Crystal	Space group	Case	Theory	Remark	Result
Al$_{2}$TeSe	R3m, rhombohedral	neutral vacant aluminum site ($\mathrm{Va_{Al}}$) (next to 1 Al and 3 Te), 28-atom cell, from the pure elements	DFT (r2SCAN)	doubtful: it includes the strain energy of another functional's geometry	formation energy 2.23 eV
SiGe$_{3}$O$_{8}$	C2, monoclinic	-	DFT (PBEsol)	-	electron effective mass 0.50 electron masses
Mg3CdHg2Zn2Te8	C2	-	PET-OMat-S+D3(BJ) (machine-learned potential)	-	formation energy -0.46 eV per atom
AlNO$_{4}$(100) surface	I$\bar{4}$, tetragonal	9.2 Å film	DFT (PBE)	-	electron affinity 4.64 eV
Na$_{2}$TaNbO$_{6}$	R3, rhombohedral	-	DFT (PBEsol)	-	electron effective mass 0.61 electron masses
CdI2	R3m	sheet, 1 layer	r2SCAN+rVV10	-	electron effective mass 0.47 electron masses
Hg$_{5}$S$_{3}$Te$_{2}$(11$\bar{2}$0) surface	R3m, rhombohedral	8.8 Å film	PET-OMat-S (machine-learned potential)	-	surface energy 0.03 J/m²
Ag$_{3}$Zn(111) surface	Pm$\bar{3}$m, cubic	9.2 Å film	DFT (PBE)	doubtful: it includes the strain energy of another functional's geometry	surface energy 0.71 J/m²
NaCl-type MgTe(110) surface	-	4.2 Å film	PBE0@PBE	-	ionization energy 5.83 eV
Sn2SiGeO8	Imm2	-	MACE-MPA-0 (machine-learned potential)	-	formation energy -1.97 eV per atom
C54 TiSi$_{2}$	-	neutral vacant titanium site ($\mathrm{Va_{Ti}}$), 36-atom cell, Si-rich	DFT (LDA)	doubtful: it includes the strain energy of another functional's geometry	formation energy 2.38 eV
Hf$_{3}$Ge$_{3}$N$_{4}$O$_{6}$	Amm2, orthorhombic	-	DFT (PBEsol)	-	highest zone-centre vibration of the computed cell 776.7 cm⁻¹